DFT results

According to r2SCAN+rVV10, Mn$_3$Sn [Fm$\bar{3}$m] (remark: not the ground state) has a formation energy from the elements of 0.03 eV per atom.
At the BEEF-vdW level, CaNi2AlAs [I-4m2] shows a formation energy from the elements of -0.43 eV per atom.
At the vdW-DF2 level, Co$_6$PdGe$_4$ [P3m1] (remark: doubtful: it includes the strain energy of another functional's geometry) shows a formation energy from the elements of 0.32 eV per atom.
According to DFT (PBEsol), Ti$_2$ZnO [Cmcm] has a formation energy from the elements of -1.44 eV per atom.
At the RPA@r2SCAN level, BaAg$_2$Sn$_3$ [P6/mmm] shows a formation energy from the elements of -0.28 eV per atom.
At the MACE-MPA-0 (machine-learned potential) level, orthorhombic VFeAs2 [Pmc2_1] shows a formation energy from the elements of -0.31 eV per atom.
At the TM level, Sc$_4$S [Cmce] shows a formation energy from the elements of -0.70 eV per atom.
At the hybrid DFT (HSE06) level, PbCdSnSe$_3$ [Imm2] (remark: doubtful: it includes the strain energy of another functional's geometry) shows a formation energy from the elements of -0.52 eV per atom.
According to DFT (PBEsol), Sn$_3$InN [Pm$\bar{3}$m] has a formation energy from the elements of 0.34 eV per atom.
According to DFT (r2SCAN), SrB$_2$S$_4$ [R$\bar{3}$] has a formation energy from the elements of -1.11 eV per atom.
According to BLYP, InGa$_2$Al$_2$P$_5$ [C222] (remark: doubtful: it includes the strain energy of another functional's geometry) has a formation energy from the elements of -0.55 eV per atom.
At the hybrid DFT (HSE06) level, RbSnTe$_2$ [I4/mcm] (remark: doubtful: it includes the strain energy of another functional's geometry) shows a formation energy from the elements of -0.60 eV per atom.